RPBE predicts that tetragonal SnCo₂Ti₂Te (1 1 2) (P4̄m2, #115) has a H adsorption energy (RPBE) of -0.82 eV.